Simulation summary

According to MACE-MPA-0 (machine-learned potential), PtPd3Si4 (R3) has a G_Hill of 14.31 GPa, a modulus of elasticity (Hill average) of 41.30 GPa, an elastic constant C11 of 133.4 GPa, an elastic constant C12 of 109.0 GPa, an elastic constant C13 of 110.1 GPa and an elastic constant C33 of 185.6 GPa.
At the PET-OMat-S (machine-learned potential) level, orthorhombic ordered AlAs0.875Sb0.125 (No. 25) shows a G_Hill of 37.80 GPa, a modulus of elasticity (Hill average) of 94.86 GPa, a ν (Hill average) of 0.255, an empirically estimated Vickers hardness of 5.708 GPa, a longitudinal sound velocity vl (polycrystalline) of 5.590 km/s and an isotropic aggregate VS of 3.206 km/s.